Computed values

r2SCAN predicts that Mg3Pt2Si2 (space group Pbcm, No. 57) has an avg. Bader vol. (Mg) of 6.2 Å³, an avg. Bader vol. (Pt) of 31.6 Å³ and an avg. Bader vol. (Si) of 20.0 Å³.
r2SCAN predicts that Fe2NiRuP2 (space group Pmc2_1, No. 26) has an avg. Bader vol. (Fe) of 9.6 Å³, an avg. Bader vol. (Ni) of 9.6 Å³, an avg. Bader vol. (Ru) of 13.9 Å³ and an avg. Bader vol. (P) of 12.7 Å³.
r2SCAN predicts that Bi2Ta6O19 (space group P6_3/mcm, No. 193) has an avg. Bader vol. (Bi) of 15.7 Å³, an avg. Bader vol. (Ta) of 8.9 Å³ and an avg. Bader vol. (O) of 13.5 Å³.
r2SCAN predicts that W2Ru5GaB2 (space group P4/mbm, No. 127) has an avg. Bader vol. (W) of 14.0 Å³, an avg. Bader vol. (Ru) of 14.5 Å³, an avg. Bader vol. (Ga) of 10.6 Å³ and an avg. Bader vol. (B) of 6.5 Å³.
r2SCAN predicts that Sc5Sb4As (space group I4/mmm) has an avg. Bader vol. (Sc) of 12.1 Å³, an avg. Bader vol. (Sb) of 37.7 Å³ and an avg. Bader vol. (As) of 33.7 Å³.
r2SCAN+rVV10 predicts that Y6Sn2TeSe3 (space group C2/m, No. 12) has an avg. Bader vol. (Y) of 16.7 Å³, an avg. Bader vol. (Sn) of 40.3 Å³, an avg. Bader vol. (Te) of 39.4 Å³ and an avg. Bader vol. (Se) of 33.5 Å³.
r2SCAN predicts that Y2Ir3AuSi4 (space group P-4m2, No. 115) has an avg. Bader vol. (Y) of 14.6 Å³, an avg. Bader vol. (Ir) of 24.7 Å³, an avg. Bader vol. (Au) of 21.1 Å³ and an avg. Bader vol. (Si) of 11.5 Å³.
r2SCAN+rVV10 predicts that Li2TlNp3Se6 (space group C2/m, No. 12) has an avg. Bader vol. (Li) of 4.7 Å³, an avg. Bader vol. (Tl) of 27.9 Å³, an avg. Bader vol. (Np) of 22.1 Å³ and an avg. Bader vol. (Se) of 36.8 Å³.
r2SCAN gives Ti2MnCo3 (space group Cmmm) an avg. Bader vol. (Ti) of 9.6 Å³, an avg. Bader vol. (Mn) of 11.9 Å³ and an avg. Bader vol. (Co) of 15.3 Å³.
r2SCAN+rVV10 predicts that CsMnP (space group P4/nmm, No. 129) has an avg. Bader vol. (Cs) of 35.9 Å³, an avg. Bader vol. (Mn) of 13.5 Å³ and an avg. Bader vol. (P) of 29.5 Å³.
r2SCAN gives Zn5Ga12Al2 (space group C2/m, No. 12) an avg. Bader vol. (Zn) of 16.6 Å³, an avg. Bader vol. (Ga) of 19.7 Å³ and an avg. Bader vol. (Al) of 14.1 Å³.
r2SCAN predicts that RbVO2(SO4) (space group P212121) has an avg. Bader vol. (Rb) of 26.7 Å³, an avg. Bader vol. (V) of 6.9 Å³, an avg. Bader vol. (S) of 3.6 Å³ and an avg. Bader vol. (O) of 16.3 Å³.